Computed values

rVV10 run on CH7P7O4 [Pc, #7], pressure: 4.5 GPa finished: distance from phosphorus to the furthest atom in its first coordination sphere = 2.293 Å, ΔV/V0 = -17.22 %
SevenNet-l3i5 (machine-learned potential) run on VPtGe (vanadium platinum germanide) [P2_1/m, #11] (remark: doubtful: it relaxed to a cell whose proportions differ from the given one's by over 8%) finished: formation enthalpy = -0.50 eV/atom